Calculated properties

Q: What does DFT-r2SCAN give for a (0 0 1) slab of AgAs2 [P2_1/c, monoclinic] (3.9 Å film)?
A: The avg. NN distance rNN is 2.433 Å, the film thickness measured between the outermost atomic centers is 2.192 Å and the smallest interatomic separation is 2.363 Å.